- a free-standing (111) film of 8 cation layers cut from polar orthorhombic (Pca21) HfO2, polar axis c, bare: r2SCAN+rVV10 (remark: this method missed its lab check) relaxation of the metal-layer spacing d_1,2 compared with the bulk crystal (first layer on the positive side of the polarization) 0.2 %, relaxation of the metal-layer spacing d_2,3 compared with the bulk crystal (first layer on the positive side of the polarization) 0.6 %, relaxation of the metal-layer spacing d_3,4 compared with the bulk crystal (first layer on the positive side of the polarization) 0.7 %, relaxation of the metal-layer spacing d_4,5 compared with the bulk crystal (first layer on the positive side of the polarization) 0.7 %, relaxation of the metal-layer spacing d_5,6 compared with the bulk crystal (first layer on the positive side of the polarization) 0.7 %, relaxation of the metal-layer spacing d_6,7 compared with the bulk crystal (first layer on the positive side of the polarization) 0.6 %
- a free-standing (110) film of 8 cation layers cut from polar orthorhombic (Pca21) ZrO2, polar axis c, with 1 × (O replaced by 2 Cl) on each face per 37 Å² cell: r2SCAN+rVV10 (remark: not checked against measurements) cation interlayer relaxation Δd_1,2 vs. bulk (counted from the surface inward, top and bottom averaged) -4.1 %, cation interlayer relaxation Δd_2,3 vs. bulk (counted from the surface inward, top and bottom averaged) 1.4 %, cation interlayer relaxation Δd_3,4 vs. bulk (counted from the surface inward, top and bottom averaged) 0.2 %, cation interlayer relaxation Δd_4,5 vs. bulk (counted from the surface inward, top and bottom averaged) 0.0 %
- Pca2_1 Hf<sub>0.5</sub>Zr<sub>0.5</sub>O<sub>2</sub> (010) slab in vacuum (6 cation layers), [001] polar axis, Hf and Zr on alternating atomic planes, HCl adsorbed on both surfaces at 1 per 27 Å² each: r2SCAN+rVV10 (remark: not checked against measurements) cation interlayer relaxation Δd_1,2 vs. bulk (counted from the surface inward, top and bottom averaged) -1.0 %, cation interlayer relaxation Δd_2,3 vs. bulk (counted from the surface inward, top and bottom averaged) 0.2 %, cation interlayer relaxation Δd_3,4 vs. bulk (counted from the surface inward, top and bottom averaged) -0.4 %